DFT results

With r²SCAN, we obtain for Sc3Zr2TiCo6 in Cmmm ((001) biaxial strain, ε = -2.4%) (remark: doubtful) a theoretical energy band gap of 0.00 eV. Calculations on SrAuSi3 in I4mm with PET-OMAD-S (machine-learned potential) yield an E_f of -0.45 eV per atom. With SCAN+rVV10, we obtain for TlGaAlP3 in P3m1 a theoretical energy band gap of 0.84 eV. Calculations on RbNaS in P4/nmm ([001] axis strained uniaxially by +0.5%) with PET-MAD-S 1.6 (machine-learned potential) yield an E_strain of 0.051 meV/atom and a uniaxial tensile stress (negative in compression) of 0.117 GPa. With r2SCAN+SOC, we obtain for ordered Pd2Si0.5Ge0.5 in Imma a DOS near E_F (about ±0.4 eV) of 0.185 states/eV per atom and a Pd2Si–Pd2Ge mixing energy (P4/nmm endmembers as reference) of 4.561 meV/atom. With BEEF-vdW, we obtain for MoVS2Se2 in P3m1 a bulk modulus K of 31 GPa. With HSEsol, we obtain for La5YAu4In2 in I4mm (remark: doubtful: the average over energy may be far from the value at the Fermi level itself, and can even change the other way) a DOS near E_F (about ±0.4 eV) of 0.645 states/eV per atom. With HSE, we obtain for LaBiAl2O6 in Imm2 ([100] axis strained uniaxially by -3%) a theoretical lowest direct band-gap energy E_dir of 4.858 eV, an E_strain of 10.15 meV/atom and a uniaxial tensile stress (negative in compression) of -10.16 GPa. With EAM (force field), we obtain for Ni3PtAl8 in Pm-3m a highest Γ-point phonon frequency of the simulation cell of 302.6 1/cm and a PtAl2–NiAl2 mixing energy (Fm-3m endmembers as reference) of 9.394 meV/atom. Calculations on NaHgSbSe4 in I-4 with GGA-PBEsol yield a theoretical energy band gap of 1.02 eV. With r²SCAN, we obtain for ordered HfPtZn0.5Hg0.5 in C2/m ((001) biaxial strain, ε = +1.6%) a unit-cell edge length a of 9.071 Å, a cell parameter along the b axis of 4.485 Å, a unit-cell parameter c of 5.381 Å, a density of 15.41 g/cm^3, a mean nearest-neighbor separation of 2.721 Å and a shortest Zn–X distance (X in the first shell) of 2.691 Å. With r²SCAN, we obtain for Rh2CdCu3 in Cmmm (at the lattice parameters of Rh2CdZn3) a DOS near E_F (about ±0.2 eV) of 1.046 states/eV per atom. Calculations on InGa5PBi5 in P3m1 with GGA-PBEsol yield a DOS near E_F (about ±0.4 eV) of 0.172 states/eV per atom, a Voigt–Reuss–Hill shear modulus of 19.79 GPa, a Young's modulus E in the Hill approximation of 51.57 GPa, an elastic modulus C11 of 69.26 GPa, an elastic modulus C12 of 33.95 GPa and an elastic modulus C13 of 23.75 GPa. With PET-OMat-S (machine-learned potential), we obtain for Ti4WIn3 in P4/mmm an E_f of -0.15 eV per atom. With HISS, we obtain for ordered CuGaSe0.5S0.5Te in C2 a theoretical energy band gap of 1.82 eV. With vdW-DF-cx, we obtain for kesterite Cu2ZnGeS4 in I-4 (remark: doubtful: it includes the strain energy of another functional's geometry) an E_f of -0.54 eV per atom. With HSE, we obtain for L1₂-ordered Pt3Ag ((001) biaxial strain, ε = +2.4%) a DOS near E_F (about ±0.2 eV) of 0.646 states/eV per atom, a mean Fermi speed of 5.404 10⁵ m/s and a mean in-plane stress (negative in compression) of 3.518 GPa. With r²SCAN, we obtain for ThSi2-type YSi2 in I4_1/amd ([100] axis strained uniaxially by +3%) a lowest ω_opt(Γ) (< 0 if imaginary) of 104.1 1/cm. With N12, we obtain for Pb2HgSSe2 in P3m1 an average electron effective mass of 0.12 m_0. With r²SCAN, we obtain for Y8Ru2CoNi in P422 a density of 5.929 g/cm^3, a mean nearest-neighbor separation of 2.924 Å, a unit-cell edge length a of 6.815 Å, a unit-cell parameter c of 6.217 Å, a mean bond length at the Co site for 10-fold coordination of 2.954 Å and a mean bond length at the Ni site for 10-fold coordination of 2.996 Å. Calculations on Zr3NbGa2N2 in P3m1 (at the lattice parameters of Ti3NbGa2N2) with GGA-PBEsol yield a DOS near E_F (about ±0.2 eV) of 0.397 states/eV per atom. Calculations on Al6BAs7 in R3m with r2SCAN+D3(BJ)-ATM yield a cell volume per atom of 21.4 A^3/atom. With DD-RSH-CAM, we obtain for BaCF in C2/m ((001) biaxial strain, ε = -1.2%) a theoretical energy band gap of 6.68 eV. With revTPSS, we obtain for SrLi2Te2 in I4/mmm (remark: doubtful) a directionally averaged hole effective mass (harmonic mean) of 0.577 m_0. With HSE12, we obtain for Al3Y in Pm-3m (on the lattice of Mg3Y) a theoretical energy band gap of 0.00 eV. With PET-OMat-S (machine-learned potential), we obtain for NaAlI4 in I-4 an elastic modulus C44 of 2.99 GPa, a Poisson's ratio ν_H in the Hill approximation of 0.261, a polycrystalline longitudinal elastic wave velocity v_l of 1.329 km s⁻¹, a polycrystalline transverse sound velocity of 0.755 km s⁻¹ and a Debye temperature from elastic constants of 67.37 K. Calculations on AgCuIn2Te4 in I-42m with GGA-PBEsol yield a cell volume per atom of 31.2 A^3/atom. Calculations on LaFe2Ge2 in I4/mmm with HSEsol yield a lowest ω_opt(Γ) (< 0 if imaginary) of 111.5 1/cm. With r²SCAN, we obtain for BaLaCoO4 in I4mm a unit-cell edge length a of 3.781 Å, a unit-cell parameter c of 13.91 Å, a density of 6.662 g/cm^3 and a mean nearest-neighbor separation of 2.138 Å. Calculations on TaNb2Ge6 in C222 with r²SCAN yield a λ of 0.688 and an electronic mean free path at T = 300 K of 4.202 nm. With GGA-PBEsol, we obtain for Ag4Al in Immm (at 10 GPa) (remark: without LO-TO splitting) a highest phonon wavenumber at q = 0 (without LO–TO splitting) of 259 1/cm. With r2SCAN-L, we obtain for ZnAu in R-3m (4 + 4 superlattice) a theoretical energy band gap of 0.00 eV. In experiments on ZnAu (CsCl type, Pm-3m), the band gap is 0 eV (a metal, no gap).